Simulation summary

## Ta2WNbP4 (#187)
HSE06 results
remark: doubtful: it includes the strain energy of another functional's geometry
E_f: -1.0 eV/atom

## ZrTi2O6 (#8), at a pressure of 5 GPa
r2SCAN results
static relative permittivity: 31

## IrPt4 (#87)
SevenNet-l3i5 (machine-learned potential) results
wavenumber of the lowest-lying optical phonon at the Brillouin zone centre (negative if imaginary): 78.22 cm-1

## W2STe3 (Cm)
HSE06 results
calculated band-gap energy: 0.8 eV